Simulation summary

| Compound | Space group | Theory | Result |
|---|---|---|---|
| monoclinic TlPb3Br7 | C2/m | r2SCAN shifted to the HSE06 gap + SOC | refractive index at 589 nm (at 18° from c) 2.46; refractive index at 589 nm (at 35° from a) 2.53; refractive index at 589 nm (along b) 2.68 |
| orthorhombic C5H7N3 | P212121 | r2SCAN+rVV10 shifted to the HSE06 gap | refractive index at 589 nm (along a) 1.89; refractive index at 589 nm (along b) 1.67; refractive index at 589 nm (along c) 2.14 |
| orthorhombic Ta3O7F | Cmmm | r2SCAN shifted to the HSE06 gap | refractive index at 589 nm (along a) 2.13; refractive index at 589 nm (along b) 2.31; refractive index at 589 nm (along c) 2.27 |
| orthorhombic Li2HPO4 (lithium hydrogen phosphate) | Pmn21 | r2SCAN shifted to the HSE06 gap | refractive index at 589 nm (along a) 1.55; refractive index at 589 nm (along b) 1.55; refractive index at 589 nm (along c) 1.53 |